Calculations on an Y atom inserted into amorphous Ti37Al27C36 (relaxation started from the biggest holes in the network, averaged over sites) with DFT-r2SCAN (remark: a learned potential made the glass) yield an Y magmom at the transition state of the easiest hop of 0.0 μ_B and a nearest-neighbour distance of Y at the saddle point of the lowest-barrier hop of 2.55 Å.